α-quartz SiO2 (P3221), Zr on Si's site next to interstitial H, net spin 1 μB at charge 0 and 0 μB at charge -1, in a metastable form at charge 0
functional: HISS
remark: one charge is never the lowest (negative U); such values missed their lab check
vertical emission energy if radiative (electron capture at charge 0): 0.95 eV
vertical photoionization energy (electron release from charge -1): 6.61 eV
vertical emission energy if radiative (hole capture at charge -1): 2.36 eV
vertical photoionization energy (hole release from charge 0): 8.02 eV

reaction cyclo[CCCCHCH]* → CCHCHCC* on Al-terminated D023-ZrAl3(110)
functional: optB88-vdW//rev-vdW-DF2
remark: not checked against measurements
reaction energy (each species adsorbed separately): 0.21 eV

cubic Sc2O3 (Ia-3), N on O's site, net spin 1 μB at charge +4 and 2 μB at charge +3, in a metastable form at charge +3
functional: r2SCAN
remark: it has rearranged away from the named sites; one charge is never the lowest (negative U); a lower electronic state was found
mass-weighted displacement ΔQ between the charge states (+4/+3): 2.17 amu^½ Å
largest displacement of an atom between the charge states (+4/+3): 0.16 Å

trimolybdenum silicide (Pm-3n, No. 223), substitutional Ag impurity at the Si site
functional: r2SCAN
Bader charge of Ag: -0.74 e
magnetic moment of Ag: 0 μB
relaxation volume: 4.8 Å³
shortest Ag-Mo distance: 2.78 Å

m-zirconium(IV) oxide, substitutional Mg impurity at the Zr site complexed with a substitutional Si impurity at the Zr site, charge -1, spin 1/2, about C1 symmetry, nucleus: Zr with 7 O at 2.09 to 2.19 Å, 2.09 Å from the atom with the most spin
functional: HSE06
remark: this charge is never the stable one
quadrupole coupling eQVzz/h of ⁹¹Zr: -34.0 MHz
field-gradient asymmetry η: 0.42
net spin on the atom (in its Voronoi cell): -0.018 electrons
net s spin on the atom (in its PAW sphere): -0.003 electrons
net p spin on the atom (in its PAW sphere): -0.001 electrons
net d spin on the atom (in its PAW sphere): -0.014 electrons

a-Ga-Zn-O (cation ratio Ga:Zn = 2:1), O atom (bonded to 2 Ga and 2 Zn; to 1 Ga and 2 Zn without the defect; 2.75 Å from the defect) at interstitial H (charge -1; as H on metal; nearest metals Ga at 1.6 Å, Zn at 1.8 Å, Ga at 3.0 Å, Ga at 3.1 Å and Ga at 3.2 Å)
functional: HSE06 on r²SCAN geometries
remark: such values missed their lab check; a learned potential made the glass; usually not the lowest form at this charge; includes a lasting rearrangement of the glass; the sign means little, as η is near 1
quadrupole coupling C_Q of ¹⁷O: 2.37 MHz

a-In-Zn-O (cation ratio In:Zn = 1:2), Zn atom (neighbours O at 2.02, 2.06, 2.08 and 2.31 Å; H at 1.65 Å; nearest metal Zn at 3.02 Å; 1.65 Å from the defect) at interstitial H (charge -1; as H on metal; nearest metals Zn at 1.7 Å, Zn at 1.8 Å, In at 2.9 Å, Zn at 3.0 Å and Zn at 3.2 Å)
functional: LAK ΔSCF on r²SCAN geometries
remark: not checked against measurements; a learned potential made the glass; usually not the lowest form at this charge; without the cell's charged background, about 0.2 eV higher per unit of positive charge
core-level Zn 2p binding-energy shift (relative to its element's mean in the defect-free film): -0.07 eV

α-aluminum(III) oxide, substitutional Hf impurity at the Al site complexed with a missing Al atom, charge -3, spin 1/2, about C1 symmetry, nucleus: O with 3 Al at 1.81 to 1.93 Å and 1 Hf at 2.15 Å, 2.15 Å from the atom with the most spin
functional: HSE06
principal ¹⁷O hyperfine value (smallest in size): -5.09 MHz
principal ¹⁷O hyperfine value (middle in size): 6.24 MHz
principal ¹⁷O hyperfine value (largest in size): 7.58 MHz
core-polarization part of the isotropic ¹⁷O hyperfine coupling: 1.34 MHz

α-Ga2O3 (R-3c), Zn on Ga's site, charge +1, 2 unpaired electrons, no free-carrier scattering, averaged over directions
functional: r²SCAN + T-matrix and Boltzmann transport
remark: this method missed its lab check on dopants that give free carriers; the defect's scattering is probably a little low; leaves out scattering by the defect's spin or reorientation; the change in the bonds probably reaches beyond the atoms calculated; sensitive to a small gap between the defect's levels
threshold defect concentration (lowering the lattice thermal conductivity at 300 K by 10%): 1.5e+20 cm⁻³

water attack on the Si–O bond in SiF3–OGe(OH)3, aided by H3PO4, in aqueous solution, a cluster representing oxide on SiGe, 3 additional explicit water molecules, 1 M etchant, associative mechanism
functional: ωB97M-V/SMD//B3LYP-D4
remark: this method missed its lab check
electronic energy of the product complex relative to the separated reactants: -46.4 kJ/mol

an O vacancy near the interface of amorphous Al2O3 on β-Ga2O3(-201), 3.1 Å into the amorphous Al2O3 from interface 1, at a site bonded to 3 Al
functional: TASK
remark: one site in one model; a lower structure may be missing; the same calculation in HSE06 missed its lab check
effective correlation energy U (charge +1): -0.83 eV

IrCl3 adsorbed on Ir(111) precovered with 15.5 Zn per nm², 1.03 nm² cell
functional: optB88-vdW//rev-vdW-DF2
remark: the same calculation in rev-vdW-DF2 missed its lab check on clean surfaces; it may split as it lands
adsorption energy (negative if bound): -3.77 eV
change in adsorption energy from the clean surface (positive if weaker): 0.80 eV

a-Ga-Zn-O (cation ratio Ga:Zn = 5:1), Ga atom (neighbours O at 1.87, 1.89, 1.99, 2.04 and 2.09 Å; nearest metal Ga at 2.80 Å; 2.22 Å from the defect) at an O vacancy holding two H (charge +1; as two H on metals; the missing O was bonded to 2 Ga and 1 Zn; nearest metals Ga at 1.8 Å, Ga at 2.2 Å, Zn at 2.3 Å, Ga at 2.9 Å and Ga at 3.2 Å)
functional: HSE06 on r²SCAN geometries
remark: a learned potential made the glass; the structure isn't a minimum in HSE06; this method's Ga and In couplings were 30 to 70% too small in two measured radicals; the isotropic part lacks core polarization; this form is never the stable one in HSE06
isotropic ⁶⁹Ga hyperfine coupling: -11.2 MHz
principal ⁶⁹Ga hyperfine value (smallest in size): -8.4 MHz
principal ⁶⁹Ga hyperfine value (middle in size): -12.1 MHz
principal ⁶⁹Ga hyperfine value (largest in size): -13.0 MHz

Cl/Ge(001)-(2×1), Cl-covered everywhere but the reaction site, reaction SnCl2(g) → SnCl2* (addition to dangling bonds; the Sn atom bridges the two sites) at the two atoms of one dimer (bare Ge and bare Ge), 2.56 nm² surface cell
functional: RPBE//r²SCAN+rVV10
remark: not checked against measurements; one of the step's bonds has already formed
adsorption energy before reaction (negative if bound): 0.85 eV

HfO2 (Pca21), F on O's site next to interstitial H, charge -1, spin 1/2, on the O site with 3 Hf at a mean 2.10 Å, about C1 symmetry, nucleus: F with 1 H at 2.09 Å and 4 Hf at 2.09 to 2.67 Å, part of the defect, 2.54 Å from the atom with the most spin
functional: HSE06
remark: this charge is never the stable one; the electron may be partly the host's own; in a test radical the isotropic part was over 25% off the all-electron value
isotropic ¹⁹F hyperfine coupling a: 62.9 MHz
axial ¹⁹F hyperfine coupling b (A∥ = a + 2b): 21.7 MHz

extra H atom at an interstitial site near the amorphous Y2O3/amorphous SiO2 interface, d = 3.7 Å from interface 1 into a-Y2O3, bonding: 1 O (q = +1), 3 Y (q = -1)
functional: HSE06
remark: one site in one model; the H stays a proton, with its electrons on the stack's own atoms
net spin moment (charge state 0): 1 μB
length of the H atom's shortest bond, to O (charge state 0): 0.988 Å
intrinsic atomic orbital (IAO) charge of the H atom (charge state 0): 0.26 e
largest Hirshfeld spin of one atom, on Y (charge state 0): 0.25 μB

reaction Ru(CH2CHCH2)2(cod)* → Ru(cyclo[CCH2CH2CHCHCH2CH2CH])(CH2CHCH2)2* + H* on Ru(0001) precovered with 1.9 CH2CHCH2 per nm², 1.59 nm² cell, cod: 1,5-cyclooctadiene
functional: r²SCAN+rVV10//rev-vdW-DF2
remark: the same calculation in rev-vdW-DF2 missed its lab check on clean surfaces' barriers; the barrier may be too high, as the path starts above the reactants' lowest state; any barrier to entering the layer is left out
energy of the transition state relative to the gas-phase reactant: -0.36 eV

Si0.5Ge0.5(100)-(2×1), with one H on each dimer atom, etch step (*Ge)(*Si)(*SiH)GeF + HF(g) + H2O(g) → (*Si)(*SiH)GeF2 + *GeH + H2O(g) (HF breaking the Ge-Ge back bond, with H2O as the proton's relay), at the Ge that starts bonded to F at 1.77, Si at 2.40, Si at 2.47 and Ge at 2.44 Å, whose 2.44 Å bond breaks, 1.22 nm² cell
functional: RPBE//r²SCAN+rVV10
remark: not checked against measurements; one random arrangement of the alloy
co-adsorption energy of both molecules before reaction (negative if bound): -0.44 eV
reaction energy (from the separated reactants to the separated products): 0.56 eV
reaction energy (from the separated reactants to the adsorbed products, before desorption): 0.53 eV
desorption energy of the gaseous product: 0.02 eV

W on Hf's site near the interface of monoclinic HfO2(001) on amorphous SiO2, 1.1 Å into the monoclinic HfO2 from interface 2, at a site bonded to 7 O, Fermi level at the VBM of monoclinic HfO2, against bcc W and hcp Hf
functional: HSE06
remark: one site in one model; includes a wider rearrangement of the stack; a hybrid's energy for a metal is a doubtful reference; not checked against measurements
formation energy (charge -2): 16.86 eV
formation energy (charge -3): 22.61 eV

bond scission in SiBrI3* yielding SiI3* + Br* on hexagonal MoSi2(10-11) terminated by Si atoms
functional: RPBE//rev-vdW-DF2
remark: the reactant is unbound in this method, so this means little
activation barrier from the adsorbed reactant: 0.81 eV

amorphous MgAl2O4 network, one Kr atom, one amorphous cell, at the diffusion path's bottleneck, nearest atom 0.8 Å from its center in the gas-free matrix, minimum penetrant–matrix distance Kr–Al 2.43 Å
functional: transition-state theory on r²SCAN+rVV10
remark: not checked against measurements; a learned potential made the glass; bonds of the glass change; a lower path may be missing; uncertain by an order of magnitude or more; a real film may be far more permeable
log10 of the permeability in mol/(m s Pa) (that cell's, dilute gas, 25 °C): -113.0
log10 of the permeability in mol/(m s Pa) (that cell's, dilute gas, 200 °C): -76.6
log10 of the permeability in mol/(m s Pa) (that cell's, dilute gas, 400 °C): -58.2

the reaction HfCp2Cl2* → HfCpCl2* + (Cp)* on Si-terminated HfSi(210) (axes b < c < a)
functional: r²SCAN+rVV10//rev-vdW-DF2
remark: the same calculation in rev-vdW-DF2 missed its lab check; DFT didn't follow the whole path
activation barrier from the adsorbed reactant: 1.01 eV
energy of the transition state relative to the gas-phase reactant: -1.08 eV

a free-standing (0001) film of 7 cation layers cut from α (corundum, R-3c) Al2O3, indexed on a 4.8 × 4.8 × 13.0 Å cell, 2×2 cell, bare, doped with 1 Sc for Al per 78 Å² cell, dopants in the second cation layer
functional: PBEsol on r²SCAN+rVV10 geometries
remark: the same calculation in r2SCAN+rVV10 missed its lab check
segregation energy from the film's middle (negative if favorable): -0.065 eV per Sc

reaction CoCp2(g) + 20 H2O(g) → Co(s) + 10 CO2(g) + 25 H2(g)
functional: RPBE//rev-vdW-DF2
remark: this method missed its lab check, putting depositions too far uphill
electronic reaction energy: 6.63 eV
reaction free energy with each gas at 1 bar (200 °C): -4.52 eV
reaction free energy with each gas at 1 bar (300 °C): -5.95 eV
reaction free energy with each gas at 1 bar (400 °C): -7.45 eV